Calculated properties

DFT (PBEsol) gives Ca$_3$Ag$_3$AsP$_2$ (P-62m, #189) a formation enthalpy of -0.81 eV atom⁻¹.